First-principles data

crystal; symmetry; method; E_form [eV/atom]
Cr2ZrSe4; C2/m, no. 12; r²SCAN; -1.05